Computed values

compound  symmetry  case  method  remark  result
hydroxylated α-Al$_2$O$_3$(1$\bar{1}$02) surface with 4.1 terminal and 4.1 bridging OH groups per nm²  -  loss peak (mostly the O-H stretch of hydrogen-bonded OH bonded to three Al) in the infrared difference spectrum (after less before, reacting groups only, field normal to the surface, 20 cm-1 line width) of the step O-H* + SiMe3(NMe2) → O-SiMe3* + HNMe2, 1.2 nm² cell  r2SCAN+rVV10  such values missed their lab check in r2SCAN+rVV10; the product may have lower forms  harmonic vibrational wavenumber ν̃ 2858 cm-1
GaN (gallium nitride)  -  gallium-site silicon complexed with gallium-site manganese, charge 0, Cs symmetry, local vibrational mode: the 3rd highest of 8, mainly a stretch of N-Si  RPBE at r2SCAN's lattice  may lie within the host's longitudinal optical band  ω$_{harm}$ 762 cm-1
amorphous InGaZnO4 with 6.9 OH per nm²  -  band of the O-H stretch of weakly hydrogen-bonded OH bonded to two Zn (the higher in wavenumber of 2 such; one mode per cell) at the reacting site before the step O-MoO2Cl* + H2O → O-MoO2(OH)* + HCl (earlier: MoO2Cl2 binds at O-H and loses Cl as HCl), 1.2 nm² cell  r2SCAN+rVV10  such values missed their lab check in r2SCAN+rVV10; one small patch, and a learned potential made the glass  harmonic vibrational wavenumber ν̃ 3728 cm-1; harmonic wavenumber after deuteration (H → D) 2715 cm-1
CuAu-I ordered InGaAs$_2$  P$\bar{4}$m2, #115  hydrogen interstitial complexed with a hydrogen interstitial, In and Ga in alternate (001) planes (the real alloy is mostly random), charge 0, Cs symmetry, local vibrational mode: the 3rd highest of 4, mainly a rattling of the whole H2 molecule  r2SCAN  -  ω$_{harm}$ 615 cm-1; harmonic vibrational frequency (64-site supercell, single k-point) 645 cm-1; harmonic wavenumber with deuterium substituted for both of the defect's hydrogen atoms 438 cm-1
β-Si$_3$N$_4$(0001) surface terminated with 6.0 NH$_2$ and 6.0 NH per nm²  -  band of the wag of NH2 bonded to Si (one mode per cell) at the reacting site before the step N-H* + N-Hf(NH2)3* → (N)2Hf(NH2)2* + NH3 (earlier: HfCl4 binds at N-H and loses Cl as HCl, then NH3 replaces the grafted group's Cl with NH2, releasing HCl (three times)), 1.5 nm² cell  rev-vdW-DF2  such values missed their lab check in r2SCAN+rVV10; less sure, as it couples to atoms that were held  harmonic vibrational wavenumber ν̃ 733 cm-1
α-cristobalite SiO2(101) with 4.9 single silanols per nm²  -  band of the bend of OH bonded to Si and Ta (mixed with the Si-O stretch of OH bonded to Si and Ta; motion of the slab's own bonds; one mode per cell) at the reacting site before the step Ta-O-H* + HfCl4 → Ta-O-HfCl3* + HCl (earlier: TaCl5 binds at O-H and loses Cl as HCl, then H2O replaces the grafted group's Cl with OH, releasing HCl (four times)), 1.6 nm² cell  PBEsol  such values missed their lab check in r2SCAN+rVV10  harmonic vibrational wavenumber ν̃ 915 cm-1
bare Ir(111)  -  band of the symmetric Mo-F stretch of F bonded to Mo (one mode per cell) at the reacting site after the step MoF6 → MoF5* + F*, 1.0 nm² cell  PBEsol  such values missed their lab check in r2SCAN+rVV10; the product may have lower forms  harmonic vibrational wavenumber ν̃ 659 cm-1
MgO (magnesium oxide)  -  magnesium-site scandium complexed with magnesium-site boron, charge +1, Cs symmetry, local vibrational mode: the highest of 3  RPBE at r2SCAN's lattice  its lab check passed, but had no case like this  ω$_{harm}$ 728 cm-1